Q: What does HSE12s give for Fe2Co3Pd2 (C2/m)?
A: The calculated bandgap energy is 0.00 eV.